TiPd5Au2 (space group I4/mmm) by r2SCAN -> Ti 3d partial density of states at the Fermi level per eV per Ti atom 1.10, Pd 4d partial density of states at the Fermi level per eV per Pd atom 0.20, Au 5d partial density of states at the Fermi level per eV per Au atom 0.14
MoMn4SiC (space group Cmc21) by r2SCAN -> E_f -0.20 eV per atom